First-principles data

According to r2SCAN, Ba8Ir4CuAu3 (space group R3m) has an average volume per atom of 38.0 A^3/atom.
At the MACE-MPA-0 (machine-learned potential) level, neutral C in an interstitial position (C(i)) in tetragonal Pt2Ti2Mg (space group P4/mbm, no. 127) (relative to the pure elements, supercell of 30 atoms) shows a formation energy of 0.44 eV.